When NaIrSe2 (R-3m) is calculated with PBEsol, the enthalpy of formation is -0.57 eV per atom.
When Sr₂AsCl (R-3m, No. 166) (+3% biaxial strain in the (0001) plane) is calculated with LDA, the lowest Γ-point phonon frequency excluding acoustic modes (imaginary reported as negative) is 98.52 cm⁻¹, the relative permittivity ε_r (electronic contribution, averaged over directions) is 6.446 and the n_avg (long-wavelength limit, mean over directions) is 2.539.
When CaMgGa₂Al (F222, No. 22) is calculated with LDA, the volume per atom is 20.0 A^3/atom.
We ran PBEsol on Nb2PtAl3 (Cmmm) (+1% biaxial strain in the (001) plane) and found that its lowest Γ-point phonon frequency excluding acoustic modes (imaginary reported as negative) is 65.07 cm⁻¹.
We ran PET-OMAD-S (machine-learned potential) on GaB₃N₄ (Cm, No. 8) and found that its Hill-averaged shear modulus G_H is 203.5 GPa, its Hill Young's modulus E_H is 497.4 GPa, its maximum zone-centre vibrational frequency of the computational cell is 1041 cm⁻¹, its mixing enthalpy with respect to P63mc GaN and P63mc BN is 316.3 meV/atom, its VRH Poisson's ratio is 0.222 and its Vickers hardness predicted by an empirical model is 30.73 GPa.
We ran PET-OMAD-S (machine-learned potential) on AgCuBi (I4mm, No. 107) and found that its Hill-averaged shear modulus G_H is 14.96 GPa, its Hill Young's modulus E_H is 42.37 GPa, its elastic stiffness constant C11 is 102.6 GPa, its elastic stiffness constant C12 is 80.60 GPa, its elastic stiffness constant C13 is 77.17 GPa and its elastic stiffness constant C33 is 87.20 GPa.
We ran r2SCAN on Hf3InN4 (Pm-3m) and found that its mass per unit volume is 12.30 g/cc, its average distance from each atom to its closest neighbor is 2.284 Å, its length of lattice vector a is 4.568 Å, its average bond length from Hf to its 6 closest atoms is 2.284 Å and its average bond length from In to its 6 closest atoms is 2.284 Å.
When K₂CaTiS₄ (P2/m, No. 10) is calculated with BEEF-vdW, the volume per atom is 24.3 A^3/atom.
When YTiNO₂ (I2₁2₁2₁, No. 24) is calculated with PBEsol, the electron effective mass is 0.75 m_e.
We ran LAK on Pt3Cu5 (R-3m) and found that its volume per atom is 13.8 A^3/atom.
We ran PBEsol on Ta₃Sn (Pm-3n, No. 223) (-1.2% biaxial strain in the (001) plane) and found that its calculated electronic band gap is 0.00 eV. Measurements on unstrained Ta3Sn (A15, Pm-3n) find a band gap of 0 eV (a metal, no gap).
We ran Hartree-Fock on In5P4Sb (Cm) (+3% uniaxial strain along [100], other dimensions held) and found that its calculated electronic band gap is 5.54 eV.
When Ga3AlSbAs3 (Pm) is calculated with GFN1-xTB (tight binding) (remark: without LO-TO splitting), the highest optical phonon frequency at Γ is 308 cm⁻¹.
When Mn₃BiI₃ (Pm, No. 6) (on the lattice of Zn3BiI3) is calculated with LDA, the N(E) within ~0.2 eV of E_F is 0.968 states/eV per atom, the electron spin polarization in an energy window around E_F is -74.11 % and the highest spin moment of any atom is 4.238 Bohr magnetons.
When Na2LiPO4 (I-42m) is calculated with PBEsol, the lowest Γ-point phonon frequency excluding acoustic modes (imaginary reported as negative) is 131.1 cm⁻¹, the relative permittivity ε_r (electronic contribution, averaged over directions) is 2.382, the n_avg (long-wavelength limit, mean over directions) is 1.544 and the birefringence (n_e − n_o) is -0.006.
When YRh₂NiB (P4/mmm, No. 123) (-2% uniaxial strain along [100]) is calculated with HSE06 (remark: without LO-TO splitting), the highest optical phonon frequency at Γ is 572 cm⁻¹.